First-principles data

When Pd diffusion along the Σ11 (113)[1-10] symmetric tilt grain boundary in fcc Cu is calculated with DFT-r2SCAN (remark: this method missed its lab check), the solute segregation energy from the preferred site in bulk copper (negative for binding) is -0.13 eV.